First-principles data

1. Ru₄Mn₂SbAs (P4/mmm): MACE-MPA-0 (machine-learned potential) energy of mixing from MnRu2Sb and MnRu2As in the Fm-3m structure 4.249 meV/atom